Computed values

substitutional tungsten (W_In) near the interface in an amorphous HfO₂-on-In₃GaZn₂O₈ stack, both layers amorphous, 0.7 Å into the amorphous In3GaZn2O8 from interface 2, at a site bonded to 6 O
functional: HSE06
remark: one site in one model; one charge is only metastable; includes a wider rearrangement of the stack; not converged with the cell's size
(+3/+2) charge transition level above the a-In₃GaZn₂O₈ VBM: 3.73 eV
Ec − E(+3/+2), amorphous In₃GaZn₂O₈: -1.47 eV
(+3/+2) charge transition level above the a-HfO₂ VBM: 3.72 eV
Ec − E(+3/+2), amorphous HfO₂: 1.83 eV